HSE06@PBE run on SiO2, slab model of the (0001) surface, approximately 7 Å thick finished: CBM depth below vacuum = 4.5 eV
PBE0@PBE run on tetragonal BaClBr(100) (#129), 7.4 Å thick layer finished: CBM depth below vacuum = 1.7 eV
PBE+D3(BJ) run on orthorhombic Ga2AlAsSb2(010) (#44), 8.6 Å thick layer finished: theoretical E_g (direct) = 0.779 eV
PBE run on tetragonal Hf2Si (#140), neutral Si vacancy (V_Si), 24-site supercell finished: DOS near E_F (about ±0.4 eV) = 0.515 states/eV per atom
LDA run on scheelite-type CaZnF4(001), 5.5 Å thick layer finished: surface energy = 0.9 J/m2
PBE run on GaAlPSb (P3m1), (11-20) surface, 8.2 Å film finished: CBM depth below vacuum = 4.0 eV
vdW-DF-C09 run on SnSi5 (P-3m1) finished: DOS near E_F (about ±0.4 eV) = 0.098 states/eV per atom
SevenNet-l3i5+D3(BJ) (machine-learned potential) run on tetragonal Ag2GaAlS4 (#82), neutral S vacancy (V_S), 32-atom cell, chemical potentials of the pure elements finished: ΔE_f = 2.7 eV
SevenNet-l3i5 (machine-learned potential) run on Pb2SnTiO6 (I4/m) finished: mean atomic volume = 13 Å^3/atom
PBE run on Cd4SSe2Te (P3m1), neutral Cd vacancy (next to 3 Se and 1 Te), 32-atom cell finished: mean outward relaxation of the nearest neighbours around the defect = -0.190 angstrom, largest host-atom relaxation distance = 0.281 angstrom
PBE run on SiS2, (110) film, about 10 Å thick, with O for the outermost S finished: ⟨d_NN⟩ = 1.981 angstrom, thickness d from the bottommost to the topmost atom = 8.530 angstrom, minimum distance d_min from a substitution site to any atom in the rest of the slab = 1.531 angstrom
PBE+D3(BJ) run on Pt3S2Se4 (P-3m1), Rh substituting for Pt (next to 6 Se), 1 in 12 finished: a = 3.702 angstrom, lattice parameter c = 14.28 angstrom, average nearest-neighbor distance at the 6-coordinate dopant site = 2.477 angstrom, volumetric strain based on volume per atom = -0.659 %
rVV10 run on trigonal TiSTe (#156), 2D form, 3L finished: ⟨d_NN⟩ = 2.559 angstrom, thickness d from the bottommost to the topmost atom = 15.79 angstrom, mean spacing of neighbouring layers = 6.332 angstrom
PBEsol run on cubic NaI(110) (#225), 6.8 Å thick layer finished: ⟨d_NN⟩ = 3.145 angstrom, separation of the film's two opposite outermost atomic planes = 4.556 angstrom, separation of the closest pair of atoms = 3.084 angstrom
LDA run on monoclinic W4SSe7 (#8), 2D form, 2L (remark: doubtful) finished: CBM depth below vacuum = 3.9 eV
PBEsol run on V2SbTeS (P21/m), (010) surface, 8.3 Å film finished: ⟨d_NN⟩ = 2.405 angstrom, separation of the film's two opposite outermost atomic planes = 7.448 angstrom, separation of the closest pair of atoms = 2.219 angstrom
PBEsol run on clinopyroxene MgGeO3(001), 7.6 Å thick layer finished: surface energy = 1.4 J/m2
LDA run on beta-Si3N4, neutral Si vacancy (V_Si), 28-site supercell (remark: doubtful: the moment doesn't fit the electron count, so bands are partly filled on this k-mesh) finished: theoretical largest eigenvalue gap in the neighborhood of the Fermi level = 3.999 eV, theoretical HOMO-LUMO gap = 0.000 eV [experiment: undoped Si3N4 (amorphous): band gap 5.0 eV (298 K)]
optB88-vdW run on rhombohedral AgAl(11-20) (#166), 5.9 Å thick layer finished: DOS near E_F (about ±0.2 eV) = 0.321 states/eV per atom
r²SCAN+rVV10 run on PbBr2 (Cmce), sheet, 3 layers finished: CBM depth below vacuum = 4.2 eV
PBE run on tetragonal MgSn2ZnO4 (#123) finished: DOS near E_F (about ±0.4 eV) = 0.170 states/eV per atom
PET-OMat-S+D3(BJ) (machine-learned potential) run on rhombohedral BiSbSe3 (#160) finished: mean atomic volume = 27 Å^3/atom
LDA run on CdS, (11-20) film, about 8 Å thick, with Te for the outermost S finished: ionisation energy = 5.9 eV
PBE run on monoclinic Ni3Sn2Sb2 (#12) finished: theoretical band gap = 0.0 eV